DFT results

## Sr3V2O8 [C2, No. 5], biaxial ε∥ = -1.6%, (001) plane
SOGGA11 results
remark: doubtful
CBM effective mass: 2.47 mₑ

## PtFeCo6 [Cmmm]
PBEsol+DMFT results
largest paramagnetic-state d-shell local moment at long times: 2.189 Bohr magnetons
highest instantaneous on-site magnetic moment of the d electrons: 2.585 Bohr magnetons